Simulation summary

Q: What does MACE-MPA-0 (machine-learned potential) give for TaAs (tantalum monoarsenide) (space group No. 225)?
A: The ΔE relative to I41md is 531.9 meV/atom.

Q: What does DFT-r2SCAN give for NbP (space group P63/mmc) (remark: doubtful: it includes the strain energy of another functional's geometry)?
A: The ΔE relative to I41md is 427.8 meV/atom.